Calculated properties

compound & space group & case & method & E_vac − E_F [eV] \\
\hline
(110) Sc2NO surface & C2/c & 9.5 Å film & BEEF-vdW & 3.5 \\